Computed values

| compound | symmetry | system | theory | remark | result |
|---|---|---|---|---|---|
| rhombohedral NiFe2TiO6 | #146 | - | PBEsol | - | formation energy -1.67 eV per atom |
| Li8SnSiO8 | Amm2 | - | MACE-MPA-0 (machine-learned potential) | - | bulk modulus 83 GPa |
| rhombohedral Y4Ni2ZnGa | #166 | - | r2SCAN | - | elastic constant C33 125.2 GPa; elastic constant C44 33.90 GPa; Poisson's ratio (Hill average) 0.308; longitudinal speed of sound in a polycrystal 4.540 km/s; transverse speed of sound in a polycrystal 2.393 km/s; elastic Debye temperature 288.9 K |
| tetragonal MgZnSiAl2 | #107 | uniaxial strain ∥ [110]: +2% | LDA (VWN) | - | calculated band gap 0.00 eV |
| monoclinic KOsOCl4 | #12 | uniaxial strain ∥ [010]: -1.6% | r2SCAN+D3(BJ) | - | longest distance from O to its first shell of neighbours 1.823 Å; mean transverse strain 0.502 % |
| trigonal Ni2CuSn2 | #156 | - | r2SCAN | - | volume 15.7 Å³ per atom |
| orthorhombic Sr2AuIn | #38 | - | HSE06 | - | volume 33.3 Å³ per atom |
| BaY2Se3 | P-3m1 | P3m1 order with 33% unlike pairs | TM | - | density of states within about 0.4 eV of the Fermi level 0.446 states/eV per atom |
| cubic cesium hydride | #221 | - | r2SCAN | - | hole mass (harmonic mean over directions) 0.507 m_e |
| rhombohedral Pb5SSeTe3 | #160 | - | PBEsol | - | formation energy -0.21 eV per atom |
| anti-ThCr2Si2-type La2BiO2 | - | - | MACE-MPA-0 (machine-learned potential) | - | formation energy -2.81 eV per atom |
| orthorhombic In4PAsSb2 | #39 | - | vdW-DF2 | doubtful: it includes the strain energy of another functional's geometry | energy relative to the I-42m order -10.38 meV/atom |